Computed values

Compound  Space group  System  Functional  Remark  Isotropic hyperfine interaction with the oxygen-17 nucleus [MHz]  ¹⁷O anisotropic HFCC A_aniso (A∥ = A_iso + 2A_aniso) [MHz]  e²qQ/h for ¹⁷O [MHz]  ∫(ρ↑ − ρ↓) dV over the atom's Voronoi cell [electrons]
alpha-quartz SiO₂  No. 154  complex formed by an As dopant on a Si site and a C dopant on a Si site, charge 0, spin 1/2, about C1 symmetry, nucleus: O with 1 Si at 1.62 Å and 1 As at 1.73 Å, 1.73 Å from the atom with the most spin, the lower in isotropic coupling's size of 2 such  PBEsol on HSE06 geometries  this charge is never the stable one  -22.7  -7.26  -7.80  0.041